- Σ41 (443)[1-10] symmetric tilt grain boundary in bcc W: r2SCAN minimum W-W distance 2.41 angstrom